DFT results

Crystal & Case & Method & Remark & a$_{armchair}$ [Å] & Zigzag lattice constant [Å] & Vertical distance between the topmost and bottommost atoms [Å] & Metal off-centring along the armchair axis [Å] & Electrostatic potential difference (top vacuum minus bottom vacuum) [V] \\
\hline
SnS-type single-layer SiGeSeTe (top sublayer Si + Te, bottom sublayer Ge + Se) & optimized from a polar starting geometry & r2SCAN+rVV10 & not checked against measurements; another form is lower than the polar one & 4.369 & 3.969 & 2.68 & 0.418 & -0.180 \\
SnS-type monolayer of Ge$_2$STe (Ge and S above, Ge and Te below) & optimized from a polar starting geometry & DFT-PBEsol & not checked against measurements; another form is lower than the polar one & 4.245 & 3.961 & 2.69 & 0.353 & -0.082 \\